Calculated properties

GGA-PBEsol run on BaCaHfZrO₆ (space group I4̄), biaxial ε_∥ = -0.5%, (100) plane finished: m_e* = 1.24 m₀
GGA-PBEsol run on SrBaTi₂O₆ (space group P4/mmm), at the lattice parameters of SrBaHf₂O₆ (remark: doubtful) finished: m_e* = 0.64 m₀
rev-vdW-DF2 run on ordered WS₀.₂₅Se₁.₇₅ (space group P3m1), biaxial ε_∥ = +2.4%, (0001) plane finished: m_e* = 0.46 m₀
GGA-PBE run on ScBi₂FeO₆ (space group R3), biaxial ε_∥ = +3%, (0001) plane (remark: doubtful) finished: m_e* = 3.50 m₀